formula	symmetry	case	theory	remark	avg. phonon-defect scattering rate (ΔIFC only, f = 2 THz) [ns⁻¹]	avg. phonon-defect scattering rate (ΔIFC only, f = 3 THz) [ns⁻¹]	avg. phonon-defect scattering rate (ΔIFC only, f = 4 THz) [ns⁻¹]	avg. phonon-defect scattering rate (ΔIFC only, f = 6 THz) [ns⁻¹]	avg. phonon-defect scattering rate (ΔIFC only, f = 8 THz) [ns⁻¹]	avg. phonon-defect scattering rate (ΔIFC only, f = 12 THz) [ns⁻¹]
4H-SiC	P63mc	Rh on C's site, 4H polytype, quasi-cubic (k) C site, charge +1, no free-carrier scattering, 1e20 defects/cm³	PBEsol (partly with r2SCAN force constants) + T-matrix and Boltzmann transport	the same calculation in r2SCAN missed its lab check on dopants that give free carriers; the defect's scattering is probably a little low; from a small supercell, whose images affect the defect strongly	0.36	5.5	72	61	140	120